Simulation summary

At the r2SCANh level, AlGa3BP5 in R3m shows a computed band gap of 1.58 eV. According to DFT-HSE06, the Ba-Pd-Sn compound BaPdSn in P6_3/mmc has a computed band gap of 0.00 eV. According to rSCAN, the Nb-V-Mo compound Nb2VMo in Fm-3m has a computed band gap of 0.00 eV. According to GLLB-SC, ScInS3 (scandium indium sulfide) in P2_1/m (uniaxially strained by +1.5% along [010]) has a computed band gap of 3.35 eV. According to DFT-HSE06, YScB4 (yttrium scandium boride) in P6/mmm has a computed band gap of 0.00 eV. At the r2SCAN+rVV10 level, the V-Ga compound VGa in Cmcm shows a computed band gap of 0.00 eV. Measurements on VGa (phase not stated) find a band gap of 0 eV (a metal, no gap). According to PBE0@PBE, vacancy-ordered double perovskite SnRb2Br6 in Fm-3m ((001)-plane biaxial strain: +1.5%) has a computed band gap of 3.05 eV. At the DFT-r2SCAN level, Bi2Na3SbTe6 in C2/m shows a computed band gap of 1.17 eV.